Calculated properties

With PBEsol, we obtain for ordered PbS0.5Se0.5 (space group P4/mmm, no. 123) an E_form of -0.53 eV per atom. Calculations on Cs5Ni2FeO6 (space group I-42d) with PBE+U yield a net magnetic moment μ of 0.07 μ_B/atom. With MACE-MPA-0 (machine-learned potential), we obtain for Zr2VRu3Si3 (space group Amm2, no. 38) (+2.4% (001) biaxial strain) a strain energy of 15.70 meV atom⁻¹ and a mean in-plane normal stress in the tension-positive convention of 6.542 GPa. Calculations on SnHfN2 (space group Ima2) with GLLB-SC yield a hole eff. mass (directional harmonic avg.) of 0.743 m₀. Calculations on hcp Ir (space group P63/mmc, no. 194) (-1% (0001) biaxial strain) with SevenNet-0 (machine-learned potential) yield a strain energy of 3.241 meV atom⁻¹ and a mean in-plane normal stress in the tension-positive convention of -3.681 GPa. Calculations on HfSnO4 (space group Cmmm, no. 65) with PBE yield a distance from Sn to its farthest first-shell neighbor of 2.100 Å. Calculations on ScInAl2N4 (space group P3m1, no. 156) (under an applied pressure of 4.5 GPa) with PBEsol yield a cell length a of 3.279 Å, a c of 10.54 Å, a ρ of 4.563 g/cm^3, an average distance from each atom to its closest neighbor of 1.949 Å, a shortest center-to-vertex distance in the In coordination polyhedron of 2.078 Å and a distance from In to its farthest first-shell neighbor of 2.181 Å. Calculations on CuNbO3 (space group R-3c, no. 167) (-3% strain applied along the [11-20] axis) with GLLB-SC (remark: doubtful) yield a hole eff. mass (directional harmonic avg.) of 2.446 m₀. Calculations on Ba2TiSnO6 (space group P4/mmm, no. 123) (ε_biax = +1% in the (001) plane, all other strains zero) with rigid-ion Morse (force field) yield a strain energy of 2.880 meV atom⁻¹ and a mean in-plane normal stress in the tension-positive convention of 3.341 GPa. Calculations on K5SCl3 (space group P-62m, no. 189) with revPBE (remark: doubtful) yield a hole eff. mass (directional harmonic avg.) of 2.049 m₀. Calculations on a nanosheet of MoO3 (in-plane strain: +2.25%, biaxial) with PBE yield a conduction band minimum below the vacuum level of 6.60 eV. With PBEsol, we obtain for AlInGa2O6 (space group P-3m1, no. 164) a volume per atom of 10.7 Å³/atom.